monoclinic hafnia, Cu–In defect pair (Cu_i–In_Hf), charge +1, spin 1/2, about C1 symmetry, nucleus: Cu with 4 O at 1.90 to 1.93 Å, 1 In at 2.51 Å and 1 Hf at 2.58 Å, part of the defect and with the most spin
functional: HSE06
remark: transition-metal guests' couplings missed their lab check; the orbital term is left out, and may be large
axial ⁶³Cu hyperfine coupling b (A∥ = a + 2b): -261 MHz

hydrogen outdiffusion at the rhodium (100) surface, H coverage 15.5 nm⁻² (9 atoms/cell), the most weakly held atom returning from its lowest-energy site at depth ≤2.15 Å to its lowest-energy surface site, the rest remaining adsorbed, no tunneling
functional: r²SCAN+rVV10 + harmonic transition-state theory on rescaled rev-vdW-DF2 geometries and vibrations
remark: not checked against measurements
log10 of the rate constant in s⁻¹ (200 °C): 9.7
log10 of the rate constant in s⁻¹ (300 °C): 10.2
log10 of the rate constant in s⁻¹ (400 °C): 10.6

amorphous indium gallium zinc oxide with an atomic ratio of In:Ga:Zn = 1:3:2, O atom (bonded to 1 In, 1 Ga and 1 Zn; 3.14 Å from the defect) at an O vacancy (charge 0; the missing O was bonded to 2 In and 1 Ga; nearest metals In at 1.3 Å, In at 1.8 Å, Ga at 2.9 Å, Zn at 3.3 Å and Zn at 3.5 Å)
functional: LAK on r²SCAN geometries
remark: such values missed their lab check; a learned potential made the glass
quadrupole coupling C_Q of ¹⁷O: -4.23 MHz

amorphous In-Ga-Zn oxide (In:Ga:Zn = 2:1:3), Zn atom (bonded to 4 O; 3.47 Å from the defect) at an O vacancy (charge +2; the missing O was bonded to 2 In and 2 Zn; nearest metals Zn at 2.1 Å, In at 2.3 Å, In at 2.3 Å, Zn at 2.4 Å and Zn at 3.5 Å)
functional: r2SCAN
remark: not checked against measurements; a learned potential made the glass; without the cell's charged background, about 0.2 eV higher per unit of positive charge; with the core hole its sign may differ
initial-state Zn 1s binding-energy shift (relative to its element's mean in the defect-free film): -0.01 eV
initial-state Zn 1s binding-energy shift (relative to the same atom without the defect): 0.07 eV

elementary step HCOO* + * → CO2* + H* on Pt(111)
functional: r²SCAN+rVV10//rev-vdW-DF2
remark: not checked against measurements
reaction energy (each species adsorbed separately): -0.29 eV

Si3N4 (amorphous, surface F: 4.3 nm⁻², surface NH: 4.3 nm⁻²), etch step (*N)2SiF2 + H(g) → (*N)SiF2• + *NH (H• breaking the Si-N back bond, from the N side; once the site has reacted with 1 HF), site with one Si initially coordinated to two F (1.58, 1.58 Å) and two N (1.72, 1.74 Å), cleavage of its 1.74 Å bond, 1.16 nm² surface cell
functional: RPBE//r²SCAN+rVV10
remark: not checked against measurements; one patch of a glass that a learned potential made; one site of one small amorphous model; the surface is metastable, as it has a lower form
adsorption energy before reaction (negative if bound): 0.08 eV
reaction energy (from the separated reactants to the product, at the best site found): -0.64 eV

diamond (carbon), substitutional W atom (WC), charge +1, spin 1/2, about D2d symmetry, nucleus: C with 4 C at 1.52 to 1.54 Å, 5.06 Å from the atom with the most spin, mean of 8 alike
functional: HSE06
principal ¹³C hyperfine value (smallest in size): 1.14 MHz
principal ¹³C hyperfine value (middle in size): 1.22 MHz
principal ¹³C hyperfine value (largest in size): 1.69 MHz
core-polarization part of the isotropic ¹³C hyperfine coupling: -0.02 MHz

a bilayer of ZrSSe (S-Zr-Se from the bottom) on SnS2 sliding from AbC AcB to AbC BaC stacking, sites lettered from the bottom, anions in capitals, strained to a common lattice
functional: LDA
remark: not checked against measurements
peak interlayer shear stress (out of AbC BaC stacking): 503 MPa

amorphous In-Ga-Zn oxide (In:Ga:Zn = 1:1:2), Ga atom (bonded to 4 O; 3.69 Å from the defect) at an O vacancy holding two H (charge +2; as one H on metal and a hydroxyl; the missing O was bonded to 1 In, 1 Ga and 2 Zn; nearest metals Zn at 2.0 Å, Zn at 2.0 Å, In at 2.2 Å, Ga at 2.4 Å and Zn at 3.4 Å)
functional: LAK on r²SCAN geometries
remark: such values missed their lab check; a learned potential made the glass
quadrupole coupling C_Q of ⁷¹Ga: 11.7 MHz

alpha-quartz germania (space group P3121), O-site S (SO), charge +1, spin 1/2, about C1 symmetry, nucleus: O with 2 Ge at 1.75 to 1.76 Å, 2.94 Å from the atom with the most spin
functional: HSE06
remark: a lower, rearranged state exists
net p spin on the atom (in its PAW sphere): 0.030 electrons

the reaction Ru(cod)(CO)3* → Ru(cod)(CO)2* + CO* on Ru(0001) precovered with 7.5 NH per nm², 1.59 nm² cell, cod: 1,5-cyclooctadiene
functional: harmonic transition-state theory on rev-vdW-DF2
remark: this method missed its lab check on clean surfaces' barriers; the layer has a lower arrangement that the search missed; may be too fast, as any rise to the separated fragments isn't counted
log10 of the reaction probability per collision from the gas (300 °C, if the layer doesn't block it): 0.0

(101)-oriented α-cristobalite SiO2 with 4.9 single surface silanol groups per square nanometer, etch step (*O)SiF2(CH3) + HF(g) → *OH + SiF3(CH3)(g) (HF breaking the last Si-O back bond), A_cell = 1.63 nm²
functional: HSE06-D3(BJ)//r²SCAN+rVV10 with a ωB97M-V cluster correction
remark: not checked against measurements
adsorption energy before reaction (negative if bound): -0.56 eV
reaction energy (from the separated reactants to the separated products): 0.00 eV
reaction energy (from the separated reactants to the adsorbed products, before desorption): -0.34 eV
desorption energy of the gaseous product: 0.35 eV